DFT results

We ran PET-MAD-S 1.6 (machine-learned potential) on Pb$_{6}$S$_{5}$Se (P-6m2) (remark: without LO-TO splitting) and found that its ω$_{max}$(Γ) is 240 cm^-1.
When ZnPtY$_{2}$ (P4/mmm) is calculated with SevenNet-l3i5 (machine-learned potential) (remark: without LO-TO splitting), the ω$_{max}$(Γ) is 175 cm^-1.
We ran DFT (PBE) on a sheet of ZrS$_{2}$ (remark: without LO-TO splitting) and found that its ω$_{max}$(Γ) is 333 cm^-1.
When In$_{3}$P$_{2}$As (Imm2) is calculated with r2SCAN meta-GGA (remark: without LO-TO splitting), the ω$_{max}$(Γ) is 326 cm^-1.
When RuMo (P-6m2) (-3.6% (0001) biaxial strain, out-of-plane dimension fixed) is calculated with DFT (PBEsol) (remark: without LO-TO splitting), the ω$_{max}$(Γ) is 202 cm^-1.
When GaScCu$_{2}$O$_{4}$ (Imm2) is calculated with SevenNet-0 (machine-learned potential) (remark: without LO-TO splitting), the ω$_{max}$(Γ) is 715 cm^-1.
When IrRuGeSi (P4mm) is calculated with DFT (PBEsol) (remark: without LO-TO splitting), the ω$_{max}$(Γ) is 396 cm^-1.
When TeMoN$_{3}$F$_{3}$ (Cm) is calculated with PET-OMat-S (machine-learned potential) (remark: without LO-TO splitting), the ω$_{max}$(Γ) is 1586 cm^-1.
We ran PET-OMat-S (machine-learned potential) on Cu2MnGaTe4 (I-4) (remark: without LO-TO splitting) and found that its ω$_{max}$(Γ) is 202 cm^-1.
We ran DFT (PBE) on WTi (Cmmm) (remark: without LO-TO splitting) and found that its ω$_{max}$(Γ) is 230 cm^-1.
We ran PET-MAD-S 1.6+D3(BJ) (machine-learned potential) on O3-NaScO2 (R-3m) (+1.2% uniaxial strain along [0001]) (remark: without LO-TO splitting) and found that its ω$_{max}$(Γ) is 536 cm^-1.
When ordered Sn$_{0.25}$Ge$_{0.25}$Si$_{0.5}$O$_{2}$ (P3m1) is calculated with MACE-MPA-0 (machine-learned potential) (remark: without LO-TO splitting), the ω$_{max}$(Γ) is 1159 cm^-1.